Simulation summary

a vacuum-separated Hf0.5Zr0.5O2 (111) slab containing 3 cation planes and constructed from the non-centrosymmetric orthorhombic structure (space group Pca2_1) (polar axis along c, alternating Hf and Zr planes, 4 H2O adsorbed per 45 Å² surface cell on each side) was studied in r²SCAN on r²SCAN+rVV10 geometries (remark: not checked against measurements), where its ΔE_bulk of the parent phase relative to the m-phase (P21/c) equals 54.6 meV per cation.
a free-standing (101) slab of tetragonal (P42/nmc) HfO2 with 5 cation layers (hkl in the 3.6 × 3.6 × 5.2 Å cell setting, 4 HF/45 Å² adsorbed on each face) was studied in PBEsol on r²SCAN+rVV10 geometries (remark: not checked against measurements), where its ΔE_bulk of the parent phase relative to the m-phase (P21/c) equals 134.8 meV per cation.
Within one-shot HSE06 on r²SCAN+rVV10 orbitals and geometries, a free-standing (110) slab of tetragonal (P42/nmc) ZrO2 with 6 cation layers (Miller indices referred to a 3.6 × 3.6 × 5.2 Å cell, NH substituted for O, 1 per 26 Å² surface cell on each side) (remark: not checked against measurements) is found to have a ΔE_bulk of the parent phase relative to the m-phase (P21/c) of 96.6 meV per cation.